Simulation summary

Crystal	Symmetry	System	Theory	Remark	Result
ZrSi₂	Cmcm, no. 63	substitutional indium impurity at the zirconium site (In_Zr)	optB86b-vdW on r²SCAN geometries	not checked against measurements	heat of solution of indium (references: bulk In and bulk Zr) 5.07 eV
WN	Pm3̄m, no. 221	B bound to the N vacancy, B uptake from B₂H₆ with H₂ evolution, at a site bordered by 6 W, counting the cost of creating the vacancy by moving one N to its elemental phase	r2SCAN	not checked against measurements; a site further from the vacancy may bind it more	solution energy E_sol excluding zero-point energy 2.95 eV; E_sol (with ZPE) 2.65 eV
Sn atom dissolved interstitially in amorphous Zr₂Al₂O₇	-	defect charge +2, E_F at mid-gap, mean over cells (lowest-energy site in each)	r²SCAN+rVV10 on r²SCAN geometries	not checked against measurements; a learned potential made the glass	solution energy relative to bulk Sn 0.71 eV; insertion energy relative to an isolated Sn atom -2.68 eV
TiSi₂	Cmcm, no. 63	germanium interstitial (Geᵢ)	RPBE on r²SCAN geometries	not checked against measurements; it pushes an atom of Si off its site	solution energy of Ge relative to bulk Ge 4.51 eV
Ti₅Si₃	P6₃/mcm, no. 193	F bound to the Ti vacancy, Ti vacancy plus F, lowest of the inequivalent sites, 5 Ti in the first shell, vacancy formation energy included, F reference HF minus released H₂, removed Ti relative to pure Ti	RPBE on rescaled r²SCAN geometries	not checked against measurements; a site further from the vacancy may bind it more	solution energy E_sol excluding zero-point energy 1.97 eV; ΔE_sol (with r2SCAN ZPE correction) 1.91 eV
MoSi₂	I4/mmm, no. 139	phosphorus interstitial (Pᵢ), lowest-energy site, P referenced to gas-phase P2	PBEsol on rescaled r²SCAN geometries	not checked against measurements	solution energy E_sol excluding zero-point energy 4.25 eV; ΔE_sol (with r2SCAN ZPE correction) 4.30 eV
OsAl	Pm3̄m, no. 221	substitutional ruthenium impurity at the osmium site (Ru_Os)	r2SCAN	not checked against measurements	heat of solution of ruthenium (references: bulk Ru and bulk Os) -0.53 eV
AuAl₂	Fm3̄m, no. 225	substitutional sodium impurity at the gold site (Na_Au), chemical potentials bounded by the elemental phases or spontaneous vacancy formation, competing compounds not considered	optB86b-vdW on r²SCAN geometries	not checked against measurements	solution energy of Na under Au-rich conditions, relative to bulk Na 4.23 eV; solution energy of Na under Al-rich conditions, relative to bulk Na 2.91 eV
K atom dissolved interstitially in amorphous W₃₆Si₁₄N₅₀	-	relaxation started from the biggest holes in the network, averaged over sites	PBEsol on r²SCAN geometries	not checked against measurements; a learned potential made the glass; the glass settled further at some sites	solution energy relative to bulk K -0.25 eV
HfB₂	P6/mmm, no. 191	substitutional platinum impurity at the boron site (Pt_B), chemical potentials bounded by the elemental phases or spontaneous vacancy formation, competing compounds not considered	PBEsol on r²SCAN geometries	not checked against measurements; may not be converged with the cell's size	solution energy of Pt under Hf-rich conditions, relative to bulk Pt 2.50 eV; solution energy of Pt under B-rich conditions, relative to bulk Pt 4.12 eV
RhAl	Pm3̄m, no. 221	substitutional indium impurity at the rhodium site (In_Rh), chemical potentials bounded by the elemental phases or spontaneous vacancy formation, competing compounds not considered	optB86b-vdW on r²SCAN geometries	not checked against measurements; may not be converged with the cell's size	solution energy of In under Rh-rich conditions, relative to bulk In 4.26 eV; solution energy of In under Al-rich conditions, relative to bulk In 2.53 eV
Ni₂Al₃	P3̄m1, no. 164	iodine interstitial (Iᵢ), ground-state site, I source: HI, by-product: H₂	r²SCAN+rVV10 on rescaled r²SCAN geometries	not checked against measurements; the lowest interstitial has a host atom off its site, which may take a high barrier to reach; in the undisturbed crystal it would dissolve less, bind to vacancies much more strongly and perhaps move faster	solution energy E_sol excluding zero-point energy 4.20 eV; ΔE_sol (with r2SCAN ZPE correction) 4.22 eV
RhSi	Pnma, no. 62	substitutional sodium impurity at the silicon site (Na_Si), chemical potentials bounded by the elemental phases or spontaneous vacancy formation, competing compounds not considered	RPBE on r²SCAN geometries	not checked against measurements	solution energy of Na under Rh-rich conditions, relative to bulk Na 1.70 eV; solution energy of Na under Si-rich conditions, relative to bulk Na 3.28 eV
W	Pm-3n	interstitial Ag	PBEsol on r²SCAN geometries	not checked against measurements	solution energy of Ag relative to bulk Ag 9.29 eV
IrSi	Pnma, no. 62	substitutional yttrium impurity at the silicon site (Y_Si)	optB86b-vdW on r²SCAN geometries	not checked against measurements	heat of solution of yttrium (references: bulk Y and bulk Si) 1.45 eV
HfAl₂O₅ glass	-	one Ar atom, most stable location in one simulation box, center-to-nearest-atom distance in undisturbed glass: 2.11 Å, shortest contact: Ar···O 2.59 Å	rev-vdW-DF2 on r²SCAN+rVV10 geometries	not checked against measurements; a learned potential made the glass; bonds of the glass change	solution energy (relative to the free gas, negative if bound) 2.04 eV